DFT results

When interstitial O near the interface of SiO2 on the polar faces of GaN (0.2 Å into the GaN from interface 1, the Ga face, (0001), of GaN against SiO2, bonded to 2 Ga + 1 N at charge +2, bonded to 3 Ga at charge -2) is calculated with TASK (remark: one site in one model; a metastable level in HSE06; the same calculation in HSE06 missed its lab check), the Fermi level position above the GaN VBM where the stable charge state changes between 0 and -1 is 1.36 eV and the Fermi level position above the GaN VBM where the stable charge state changes between -1 and -2 is 1.50 eV.
We ran HSE06 on oxygen vacancy (V_O) in the vicinity of the Al2SiO5/GaN(0001) interface (1.1 Å into the amorphous Al2SiO5 from interface 2, the N face, (000-1), of GaN against Al2SiO5, at a site bonded to 2 Al + 1 Si) (remark: one site in one model; a metastable level; a lower structure may be missing; this method missed its lab check) and found that its Fermi level position above the GaN VBM where the stable charge state changes between +2 and +1 is 3.07 eV, its depth of the (+2/+1) level below the GaN conduction band minimum is 0.14 eV, its +2/+1 CTL referenced to the VBM of amorphous Al2SiO5 is 4.00 eV and its trap level (+2/+1) below E_C of a-Al2SiO5 is 1.71 eV.
When an N dangling bond (backed by two Si) with S in place of the N near the interface of Si3N4 on the polar faces of GaN (5.4 Å into the amorphous Si3N4 from interface 1, the Ga face, (0001), of GaN against Si3N4) is calculated with HISS (remark: one site in one model; the glass itself may hold the carrier; the same calculation in HSE06 missed its lab check), the Fermi level position above the GaN VBM where the stable charge state changes between +1 and 0 is 0.79 eV.